First-principles data

a free-standing (-111) film of 6 cation layers cut from monoclinic (P21/c) Hf0.5Zr0.5O2, Hf and Zr in alternate planes, bare, doped with 1 Mg for Hf and 1 O vacancy per 44 Å² cell, dopants in the outermost cation layer by one-shot HSE06 on r2SCAN+rVV10 orbitals and geometries (remark: not checked against measurements; the k-mesh can miss a band edge) -> ionisation energy I for the face near the dopant sites 7.32 eV, far-side ionization potential (IP) 7.58 eV, electron affinity of the surface near the dopants 2.17 eV, electron affinity E_ea of the film face away from the dopants 2.43 eV, computed energy band gap (counting any surface states) 5.15 eV
low-cristobalite SiO2(101) carrying 4.9 single (Q³) SiOH groups per 100 Å², reaction O-B(OiPr)2* + H2O → O-B(OH)(OiPr)* + iPrOH (co-reactant's ligand exchange; following O-H* + B(OiPr)3 → O-B(OiPr)2* + iPrOH; the grafted B is bonded to one O of the surface), slab area 1.63 nm² per cell by transition-state theory on HSE06-D3(BJ)//r2SCAN+rVV10 with a ωB97M-V cluster correction (remark: r2SCAN+rVV10 missed its lab check on barriers; the products lie above the transition state) -> log10 of the first-order rate constant in s⁻¹ for barrier crossing from the adsorbed state at 300 °C 5.0, log10 of the first-order rate constant in s⁻¹ for barrier crossing from the adsorbed state at 400 °C 5.9